Calculated properties

Crystal	Symmetry	Case	Method	Directionally averaged tensile surface stress [N/m]
Zr2SbP	P63/mmc	(10-10) surface, ending in Sb (out of Zr2Sb) over 2 Zr (out of Zr2Sb) and 2 P	r2SCAN	0.4